First-principles data

r²SCAN+rVV10 predicts that the ZrWTc$_{2}$(110) surface (#225) has a surface energy γ of 3.10 J/m2.